First-principles data

When a free-standing (110) film of 6 cation layers cut from tetragonal (P42/nmc) HfO2 (indexed on a 3.6 × 3.6 × 5.2 Å cell, 2×1 cell, bare, held to its symmetry) is calculated with r²SCAN+rVV10 (remark: not checked against measurements; keeps its phase only while its symmetry is held), the spacing between cation layers 1 and 2 (counted from the surface, mean of both faces) is 2.582 Å, the spacing between cation layers 2 and 3 (counted from the surface, mean of both faces) is 2.551 Å and the spacing between cation layers 3 and 4 (counted from the surface, mean of both faces) is 2.538 Å.
When a substitutional magnesium impurity in silicon-I (charge 0, spin 1, about C3v symmetry, nucleus: Si with 3 Si at 2.33 Å and 1 Mg at 2.49 Å, 4.18 Å from the atom with the most spin) is calculated with PBEsol on HSE06 geometries, the net spin on the atom (in its Voronoi cell) is 0.014 electrons.
When one CH4 molecule in SiO2 (amorphous) (one amorphous cell, at its Si8O8 ring bottleneck, nearest atom 2.02 Å from the center in the gas-free matrix, minimum penetrant–matrix distance H–O 2.14 Å) is calculated with PBE0-D3(BJ) on r²SCAN+rVV10 geometries (remark: not checked against measurements; a learned potential made the glass), the barrier to permeation (highest point of the easiest path through the glass, relative to the free gas) is 1.43 eV and the barrier to diffusion (highest point of the easiest path through the glass, relative to the lowest site) is 1.77 eV.
When the reaction O-H* + CoCp2 → O-Co(C5H5)* + CpH (first ligand exchange) on α-Al2O3(0001), hydroxylated, 15.3 bridging OH groups/nm² (1.37 nm² surface cell) is calculated with RPBE//r²SCAN+rVV10 (remark: not checked against measurements; includes a rearrangement after desorption; its electronic state is in doubt), the desorption energy of the gaseous product is -1.43 eV.
When the reaction Si-Si + HF → Si-F + H-Si of one molecule with one Si-Si bond in hydrogenated amorphous silicon, with 10% H (modelled as H12Si108) (at one 2.49 Å bond picked for a low transition state, with the attacked Si bonded to 4 Si, and the leaving Si to 4 Si at angles of 82°, 111° and 132° to the bond, before the molecule comes) is calculated with r²SCAN+rVV10 (remark: a learned potential made the glass), the Bader charge of the attacked Si is -0.03 e and the Bader charge of the leaving Si is -0.03 e.
When a surface Cu atom (bonded to 8 Cu, and to N of the adsorbate; 0.1 Å above the adsorbate-free surface's top heavy atom) beside intact adsorbed pyridine on bare Cu(100) (coverage 0.99 per nm²) is calculated with r²SCAN ΔSCF on r²SCAN+rVV10 geometries (remark: its lab check passed, but had no case like this), the core-level Cu 2p3/2 binding energy (from the Fermi level, calibrated to one measured line) is 932.57 eV, the core-level Cu 2p3/2 binding-energy shift (relative to the substrate's own line) is -0.23 eV, the initial-state part of the Cu 2p3/2 shift (relative to the substrate's own line) is -0.23 eV and the final-state (screening) part of the Cu 2p3/2 shift (relative to the substrate's own line) is 0.00 eV.
When gaseous InMe2(CH2SiMe3) (name: dimethyl(trimethylsilylmethyl)indium) is calculated with PBE0-D3(BJ)//ωB97X-D3(BJ) (remark: not checked against measurements), the vertical ionization energy is 8.29 eV, the adiabatic ionization energy is 7.52 eV, the adiabatic electron affinity is 0.43 eV and the anion vertical detachment energy is 1.12 eV.
We ran LAK ΔSCF on r²SCAN geometries on a Hf atom (bonded to 6 O at 1.98 to 2.40 Å and 1 N at 2.51 Å; 3.7 Å from the defect's centre; 2.7 Å into the monoclinic HfO2(010) from the electrode's outer plane) at Ti on Hf's site (3.3 Å into the monoclinic HfO2(010) from the electrode's outer plane) in a stack of monoclinic HfO2(010) sandwiched between TiN(001) electrodes (remark: atoms' shifts narrowly missed their lab check; one small model of the interface; the stack has a lower, rebuilt form; includes a wider rearrangement of the stack; a final state screened by an electron from the metal, up to 1 eV under the poorly screened one; the oxide's binding energies are probably too high) and found that its difference of the Hf 4f binding energy from that of gaseous HfF4 (the solid's counted from the Fermi level, and the gas's from the vacuum level) is -7.80 eV.
When the gas-phase reaction Pt(dmae)2 → Pt(dmae) + dmae (dmae: 2-dimethylaminoethoxo) is calculated with a collision-limit estimate on ωB97M-V//PBE0-D3(BJ) (remark: not checked against measurements; unsure, as CCSD(T) disagrees), the log10 of an upper bound on the high-pressure rate constant in s⁻¹ (200 °C) is -33.5, the log10 of an upper bound on the high-pressure rate constant in s⁻¹ (300 °C) is -23.7 and the log10 of an upper bound on the high-pressure rate constant in s⁻¹ (400 °C) is -16.7.
When germanium-doped Hf0.25Zr0.75O2 in the polar Pca2_1 phase, Ge on 3.12% of cation sites (stress-free, Zr24Hf7GeO64 SQS supercell, one configuration) is calculated with r²SCAN+rVV10, the mean Bader charge of Ge is 2.51 e, the mean Bader charge of Zr is 2.69 e, the mean Bader charge of Hf is 2.73 e and the mean Bader charge of O is -1.35 e.
We ran harmonic transition-state theory on rev-vdW-DF2 on the reaction cyclo[CH(O)CHCHCHCH]* → CHCHCHCHCHO* on Ni(111) (remark: this method missed its lab check on barriers) and found that its log10 of the forward rate constant in s⁻¹ (200 °C) is 8.2, its log10 of the forward rate constant in s⁻¹ (300 °C) is 9.1, its log10 of the forward rate constant in s⁻¹ (400 °C) is 9.8 and its log10 of the backward rate constant in s⁻¹ (300 °C) is 6.1.
When an O atom (bonded to 4 In; 2.99 Å from the defect) at an O vacancy holding two H (charge 0; as two H on metals; the missing O was bonded to 4 In; nearest metals In at 2.1 Å, In at 2.1 Å, In at 2.3 Å, In at 2.5 Å and In at 3.5 Å) in amorphous indium zinc oxide with an atomic In:Zn ratio of 1:1 is calculated with HSE06 on r²SCAN geometries (remark: such values missed their lab check; a learned potential made the glass; includes a lasting rearrangement of the glass), the quadrupole coupling C_Q of ¹⁷O is 1.80 MHz.